DFT results

## monoclinic Na3Cr2US6 in C2/m, #12
r2SCAN results
density of states at the Fermi level with spin-orbit coupling: 0.11 per eV per atom

## hexagonal BaIr2 in P6/mmm, #191
r2SCAN results
density of states at the Fermi level with spin-orbit coupling: 1.03 per eV per atom

## hexagonal V3Ir2Ga3 in P-62m, #189
r2SCAN results
density of states at the Fermi level with spin-orbit coupling: 0.61 per eV per atom

## tetragonal TaPd14Cu in P4/mmm, #123
r2SCAN results
density of states at the Fermi level with spin-orbit coupling: 0.81 per eV per atom

## Y4Ag2AuAl in R-3m
r2SCAN results
density of states at the Fermi level with spin-orbit coupling: 0.62 per eV per atom

## ThCd2Sn in P4/mmm
r2SCAN results
density of states at the Fermi level with spin-orbit coupling: 0.49 per eV per atom

## monoclinic InGa4Sn2 in C2/c, #15
r2SCAN results
density of states at the Fermi level with spin-orbit coupling: 0.28 per eV per atom

## rhombohedral Sc2SnP in R-3m, #166
r2SCAN results
density of states at the Fermi level with spin-orbit coupling: 0.36 per eV per atom

## rhombohedral Ta3V3Sn2 in R32, #155
r2SCAN results
density of states at the Fermi level with spin-orbit coupling: 1.01 per eV per atom

## tetragonal Y2Ir5InSi2 in P4/mbm, #127
r2SCAN results
density of states at the Fermi level with spin-orbit coupling: 0.29 per eV per atom

## tetragonal HfV2Al4 in I4/mmm, #139
r2SCAN results
density of states at the Fermi level with spin-orbit coupling: 0.23 per eV per atom
E_coh (SOC): 4.66 eV per atom

## cubic PtCd4 in Im-3m, #229
r2SCAN results
density of states at the Fermi level with spin-orbit coupling: 0.21 per eV per atom

## monoclinic Sc2Pt2In3Al in Cm, #8
r2SCAN results
density of states at the Fermi level with spin-orbit coupling: 0.40 per eV per atom

## monoclinic Hf2AsSe6 in C2/m, #12
r2SCAN+rVV10 results
density of states at the Fermi level with spin-orbit coupling: 0.36 per eV per atom

## hexagonal Hf3Zr3FeBi2 in P-62m, #189
r2SCAN results
density of states at the Fermi level with spin-orbit coupling: 0.53 per eV per atom

## monoclinic La6NTe5 in C2/m, #12
r2SCAN+rVV10 results
density of states at the Fermi level with spin-orbit coupling: 0.65 per eV per atom